Computed values

[r2SCAN] tetragonal yttrium dicarbide: resistivity at 300 K (a) = 18 μΩ cm, resistivity at 300 K (c) = 10 μΩ cm [lab value: resistivity 30 μΩ cm (CaC2 type, polycrystal, 293 K, hot-pressed, 3-20% porosity), resistivity 30 μΩ cm]
[r2SCAN] TiCa4N4 [P-1, no. 2], temp. 600 K: cubic forces at classical thermal displacements percent of harmonic = 20, four phonon percent of heat carrying phonons scattering = 13, tunnelling percent of conductivity = 29
[r²SCAN+U] FeH2P2O7 (iron(II) dihydrogen diphosphate) [C2/c, no. 15]: mean phonon frequency (Fe) = 196 cm-1, mean phonon frequency (H) = 1586 cm-1, mean phonon frequency (P) = 640 cm-1, mean phonon frequency (O) = 520 cm-1
[r2SCAN] YSiBO5 [P31, no. 144]: strongest Raman line = 920 cm-1, strongest Raman line percent of area = 16, strongest Raman line efficiency = 17 ×10⁻⁹ per cm per sr, total Raman efficiency = 110 ×10⁻⁹ per cm per sr, mean electronic permittivity = 3.20
[r²SCAN+rVV10] GaGeS [R-3m, no. 166], temp. 600 K: median speed (heat carriers along the best direction) = 2.0 km/s, median lifetime (heat carriers along the best direction) = 12 ps
[HSE06] V2Zn4O9 [P21, no. 4], n-type carriers: Seebeck coefficient at 600 K (doping 1e+18 per cm³) = -698 μV/K, Seebeck coefficient at 600 K (doping 1e+19 per cm³) = -500 μV/K, Seebeck coefficient at 600 K (doping 1e+20 per cm³) = -301 μV/K, Seebeck coefficient at 600 K (doping 1e+21 per cm³) = -96 μV/K
[r²SCAN+rVV10] Ag2CaBa2S4 [C2/m, no. 12]: mean on site force constant (Ag) = 53 N/m, mean on site force constant (Ba) = 72 N/m, mean on site force constant (Ca) = 76 N/m, mean on site force constant (S) = 83 N/m
[r2SCAN] La2OSeF2 [R-3m, no. 166], temp. 300 K: frequency below which heat is carried (50%) = 64 cm-1, frequency below which heat is carried (90%) = 133 cm-1